DFT results

1. monoclinic Ga₂O₃, fluorine at the oxygen position adjacent to zinc at the gallium position, charge +1, spin 1/2, on the Ga site with 4 O at a mean 1.84 Å and the O site with 3 Ga at a mean 1.91 Å, about C1 symmetry, nucleus: Ga with 4 O at 1.82 to 1.88 Å, 3.28 Å from the atom with the most spin: r2SCAN on HSE06 geometries (remark: the isotropic part lacks core polarization; in a test radical the isotropic part was over 25% off the all-electron value) ⁶⁹Ga isotropic hyperfine coupling -37.4 MHz, Ga-69 dipolar hyperfine constant A_dip (A∥ = A_iso + 2A_dip) 0.70 MHz
2. zinc-blende GaAs in No. 216, boron at the gallium position adjacent to a hydrogen interstitial, charge 0, spin 1/2, about C3v symmetry, nucleus: Ga with 4 As at 2.43 to 2.45 Å, 2.43 Å from the atom with the most spin, mean of 3 alike: PBEsol on HSE06 geometries (remark: the isotropic part lacks core polarization) ⁶⁹Ga isotropic hyperfine coupling -37.1 MHz, Ga-69 dipolar hyperfine constant A_dip (A∥ = A_iso + 2A_dip) -0.34 MHz
3. wurtzite GaN, arsenic at the nitrogen position adjacent to scandium at the gallium position, charge +2, spin 1, about Cs symmetry, nucleus: Ga with 4 N at 1.95 to 1.96 Å, 3.51 Å from the atom with the most spin: HSE06 (remark: the isotropic part lacks core polarization) ⁶⁹Ga isotropic hyperfine coupling -13.5 MHz, Ga-69 dipolar hyperfine constant A_dip (A∥ = A_iso + 2A_dip) -0.38 MHz
4. zinc-blende GaP, tellurium at the phosphorus position adjacent to a hydrogen interstitial, charge +1, spin 1/2, about Cs symmetry, nucleus: Ga with 4 P at 2.34 to 2.38 Å and 1 H at 2.56 Å, 3.92 Å from the atom with the most spin, mean of 2 alike: DD-PBE0 on HSE06 geometries (remark: this charge is never the stable one; the isotropic part lacks core polarization) ⁶⁹Ga isotropic hyperfine coupling 234 MHz, Ga-69 dipolar hyperfine constant A_dip (A∥ = A_iso + 2A_dip) 8.38 MHz
5. InGaZnO4 in P2/m, Li on Zn's site next to Sn on Ga's site, Ga and Zn ordered in rows, charge +1, spin 1/2, about C1 symmetry, nucleus: Ga with 5 O at 1.85 to 2.12 Å, 1.97 Å from the atom with the most spin: DD-PBE0 on HSE06 geometries (remark: the isotropic part lacks core polarization) ⁶⁹Ga isotropic hyperfine coupling -64.8 MHz, Ga-69 dipolar hyperfine constant A_dip (A∥ = A_iso + 2A_dip) -1.05 MHz
6. cubic In₂O₃, gallium at the indium position adjacent to molybdenum at the indium position, charge +2, spin 1/2, on the In site with 6 O at a mean 2.19 Å and the In site with 6 O at a mean 2.19 Å, about C1 symmetry, nucleus: Ga with 5 O at 1.89 to 2.10 Å, part of the defect, 3.51 Å from the atom with the most spin: HSE06 (remark: the isotropic part lacks core polarization) ⁶⁹Ga isotropic hyperfine coupling 12.8 MHz, Ga-69 dipolar hyperfine constant A_dip (A∥ = A_iso + 2A_dip) 0.55 MHz